Simulation summary

Cd2P3I [C2/c], conduction-band electrons by r2SCAN + spin-orbit coupling => Seebeck coefficient at 600 K and a carrier concentration of 1e+18 cm⁻³ -497 μV/K, Seebeck coefficient at 600 K and a carrier concentration of 1e+19 cm⁻³ -302 μV/K, Seebeck coefficient at 600 K and a carrier concentration of 1e+20 cm⁻³ -136 μV/K, Seebeck coefficient at 600 K and a carrier concentration of 1e+21 cm⁻³ -74 μV/K